First-principles data

A C atom (bonded to 3 H and N; C-N 1.46 Å) of intact adsorbed Sn(NMe2)4 on bare monoclinic HfO2(-111) (coverage 0.76 per nm²) was studied in HSE06 ΔSCF on r²SCAN+rVV10 geometries (remark: its lab check passed, but had no case like this), where its C 1s BE (vs. E_vac of the adsorbate-free surface, one-point calibration to experiment) equals 290.90 eV. Within HSE06 ΔSCF on r²SCAN+rVV10 geometries, a C atom (bonded to 3 H and C; one of 10 alike) of intact adsorbed bis(N,N'-diisopropylacetamidinato)magnesium on (101) face of alpha-cristobalite SiO2 carrying 4.9 hydroxyls per square nanometre as single silanols (at a coverage of 0.61/nm²) (remark: its lab check passed, but had no case like this; at best metastable, as a reacted form is lower) is found to have a C 1s BE (vs. E_vac of the adsorbate-free surface, one-point calibration to experiment) of 290.07 eV.